First-principles data

ωB97X-D3(BJ) predicts that the reactant complex of the gas-phase reaction HfCp2Cl2 + SiH(OSiH3)3 → Hf(Si(OSiH3)3)CpCl2 + CpH (singlet; second reactant: a molecular model of a hydride; surface modeled: silica) has a r(Hf–C) of the scissile bond of 2.48 Å, a Mayer bond order of the reaction's scissile Hf–C bond of 1.86, a r(H–Si) of the scissile bond of 1.47 Å, a Mayer bond order of the reaction's scissile H–Si bond of 0.95, a Hf–Si separation for the bond created by the reaction of 4.68 Å and a Mayer bond order of the new Hf–Si bond made by the reaction of 0.00.
optB88-vdW//r2SCAN+rVV10 gives the reaction [C2H5O]* + MoF6 → F* + [C2H5O]MoF5 at a full inhibitor layer of ethanol (bound by EtOH + OH* → C2H5O* + H2O; 3.4 per nm²), less one molecule per cell, on amorphous SiO$_2$ with 4.1 OH per 100 Å² of surface (simulation cell cross-section 1.45 nm²) (remark: not checked against measurements; one patch of a glass that a learned potential made; the slab has a lower form) an E$_{TS}$ relative to the separated reactants of 0.83 eV, a ΔE‡ (from the adsorbed state) of 1.26 eV, a ΔE$_{rxn}$ (separated reactants → adsorbed products) of -0.97 eV and an overall reaction energy, separated reactants to separated products of -0.41 eV.
CCSD(T)//ωB97X-D3(BJ) gives the gas-phase ion-pair formation e⁻ + TiFCl → TiF⁺ + Cl⁻ + e⁻ (remark: not checked against measurements) a 0 K thermochemical threshold energy of 8.48 eV.
transition-state theory on HSE06-D3(BJ)//r2SCAN+rVV10 gives the reaction O-H* + HfCl4 → O-HfCl3* + HCl at a full inhibitor layer of 3-hexyne (bound by hexyne + H* → C6H11*; 2.7 per nm²) on OH-terminated a-MoO$_3$ (4.1 OH/nm²) as a model for molybdenum native oxide (at a gas pressure of 10 Pa, in a 1.46 nm² simulation cell) (remark: not checked against measurements; from a constrained structure, not a true saddle; one patch of a glass that a learned potential made; the products lie above the transition state; with estimated vibrations) a lg(r$_{net}$ / s⁻¹) per site, competing pathways excluded, T = 150 °C of -3.3, a lg(r$_{net}$ / s⁻¹) per site, competing pathways excluded, T = 250 °C of -2.2 and a lg(r$_{net}$ / s⁻¹) per site, competing pathways excluded, T = 350 °C of -1.4.
r2SCAN+rVV10 gives the reaction Mo(PhEt)2 → C16H19Mo* + H* (by C-H scission; Mo(PhEt)2 = bis(ethylbenzene)molybdenum) at a full inhibitor layer of bis(dimethylamino)dimethylsilane (bound by SiMe2(NMe2)2 → SiC4H12N* + C2H6N*; 1.3 per nm²), less one molecule per cell, on W (110), bare (simulation cell cross-section 1.48 nm²) (remark: not checked against measurements; crowded by its periodic images) a ΔE‡ (from the adsorbed state) of 0.53 eV.
r2SCAN-D4//ωB97X-D3(BJ) predicts that the gas-phase dissociative electron attachment e⁻ + BF3(PMe3) → BF2(PMe3) + F⁻ (remark: not checked against measurements) has a 0 K thermochemical threshold energy of 3.45 eV.
r2SCAN+rVV10 gives (2,4-dimethylpentadienyl)(ethylcyclopentadienyl)ruthenium adsorbed on a full inhibitor layer of acetylacetone (enol) (bound by Hacac + NH2* → C5H7O2* + NH3; 3.4 per nm²) on amorphous Si3N4 with 4.3 NH2 and 4.3 NH per nm² (1.16 nm² cell) (remark: one patch of a glass that a learned potential made; the slab has a lower form) a closest H···O contact, H of the molecule to O of an inhibitor of 2.45 Å, a height of the precursor Ru atom above the topmost heavy atom of the undisturbed layer of 2.2 Å and a net Bader charge of the adsorbed molecule of 0.01 e.
r2SCAN+rVV10 gives SiH(NMe2)3 adsorbed on bare θ-TaN(0001), ending in Ta (1.12 intact molecules per nm²) (remark: the surface is metastable, as it has a lower form; at best metastable, as a reacted form is lower in r2SCAN+rVV10) a surface preparation energy (distortion to the adsorption geometry) of 0.32 eV, an E(adsorbate in adsorbed geometry) − E(relaxed free adsorbate) of 3.32 eV, an interaction energy of the deformed adsorbate and surface of -6.07 eV and an adsorption energy contribution from nonlocal vdW correlation of -1.17 eV.
r2SCAN + spin-orbit coupling + Boltzmann transport with a constant mean free path gives cubic perovskite AuCsCl$_3$ (cell and coordinates from the r²SCAN meta-GGA) (remark: the same calculation in r2SCAN missed its lab check; without dispersion, so weakly bound layers or chains may lie too far apart) a normal Hall coefficient at 295 K (low field, negative for n-type conduction) of 4.98 ×10⁻¹⁰ m³/C.
DD-PBE0 predicts that amorphous InGaZnO$_4$ containing an H_i defect (remark: a learned potential made the glass; not checked against measurements; some of its traps are shallow in r2SCAN, and may ionise in a larger cell) has a standard deviation over sites of the energy difference ΔE (hydroxyl adjacent to two trapped electrons minus hydride) at charge -1 of 0.46 eV.
PBE0-D3(BJ) predicts that the gas-phase reaction Ga(iPr)3 → Ga(iPr)2 + iPr (remark: not checked against measurements) has a bond dissociation enthalpy (BDE) at 298 K of 255.2 kJ mol⁻¹ and a reaction entropy ΔS$_r$ (298 K, 1 bar) of 204 J/(mol K).
r2SCAN meta-GGA gives a Si dangling bond (backed by three Si, a centre of the Pb family) with added Cl near the interface of SiO2 on Si(001) (model 3) (0.9 Å into the Si from interface 1) (remark: one site in one model; shallow levels aren't counted; a lower structure may be missing) a q for all E$_F$ within the Si band gap of 0.00 e.
r2SCAN meta-GGA predicts that interstitial Au in alpha-Al2O3 (R-3c) (net spin 0 μB at charge +1 and 1 μB at charge 0, in a metastable form at charge +1) (remark: one charge is never the lowest (negative U); from an extrapolated curve; such barriers missed their lab check, and real ones can be far lower) has a classical barrier for electron capture at charge state +1 (configuration-coordinate diagram) of 0.25 eV.
r2SCAN+rVV10 gives the reaction MoCl5 → MoCl4* + Cl* at a full inhibitor layer of isopropanol (bound by iPrOH → C3H7O* + ½ H2; 3.9 per nm²), less one molecule per cell, on Mo (110), bare (simulation cell cross-section 1.54 nm²) (remark: an unconfirmed saddle; the inhibitors move aside, over an unknown barrier) a net Bader charge of the reacting Cl atom at the TS of -0.66 e.
optB88-vdW//rev-vdW-DF2 gives the reaction TiBr4* → TiBr3* + Br* on Si-terminated TiSi(210) (axes b < c < a) (remark: the same calculation in rev-vdW-DF2 missed its lab check) an E$_a$ from the adsorbed reactant of 0.08 eV and a TS energy vs. gas-phase reactant of -2.41 eV.
r2SCAN+rVV10 on r2SCAN geometries gives an additional Mo atom in F-doped silica glass (SiOF) with 7% F (defect charge +1, ensemble average over cells) (remark: not checked against measurements; the glass is a bond-switching model) a migration barrier over 10 Å from the lowest-energy site of 0.66 eV.